First-principles data

* bare buckled-dimer Si(100)-p(2×2) surface, band of the C-C stretch of CH3 bonded to C (one mode per cell) at the reacting site after the step Hf(NEtMe)4 → Hf(NEtMe)3* + NEtMe*, computational cell 1.2 nm² in area: PBEsol (remark: the product may have lower forms) ν̃_harm 1036 cm⁻¹
* hydroxylated α-cristobalite SiO2(101) (single silanols, 4.9 OH/nm²), band of the O-H stretch of OH bonded to Hf (the higher in wavenumber of 2 such; one mode per cell) at the reacting site after the step Hf-O-H* + SiCl4 → Hf-O-SiCl3* + HCl (earlier: HfCl4 binds at O-H and loses Cl as HCl, then H2O replaces the grafted group's Cl with OH, releasing HCl (three times)), computational cell 1.6 nm² in area: rev-vdW-DF2 (remark: such values missed their lab check in r2SCAN+rVV10; the product may have lower forms) ν̃_harm 3735 cm⁻¹
* hydroxylated m-HfO2(001) with 7.6 bridging OH/nm², band of the antisymmetric deformation of CH3 bonded to Si (6 modes per cell) at the reacting site after the step O-H* + SiMe3(NMe2) → O-SiMe3* + HNMe2, computational cell 1.1 nm² in area: r2SCAN+rVV10 (remark: such values missed their lab check in r2SCAN+rVV10; the product may have lower forms) intensity-weighted average harmonic wavenumber 1455 cm⁻¹, harmonic wavenumber ν̃ of the deuterated analogue (D instead of H) 1049 cm⁻¹
* β-silicon nitride [P63/m], Ti_Si–H_i complex, charge -2, Cs symmetry, local vibrational mode: the 6th highest of 7, mostly of atoms other than the defect's H, in a phonon gap: r2SCAN (remark: its lab check passed, but had no case like this) ν_harm 794 cm⁻¹, ν̃_harm (¹⁴N → ¹⁵N at an N 2.12 Å from the defect H) 788 cm⁻¹
* (0001)-oriented α-Al2O3 with a hydroxylated surface (15.3 bridging OH sites/nm²), band of the O-H stretch of hydrogen-bonded OH bonded to two Al and Mo (the higher in wavenumber of 2 such; one mode per cell) at the reacting site after the step O-H* + MoOCl4 → O-MoOCl3* + HCl, computational cell 1.4 nm² in area: PBEsol (remark: such values missed their lab check in r2SCAN+rVV10; the product may have lower forms) ν̃_harm 3344 cm⁻¹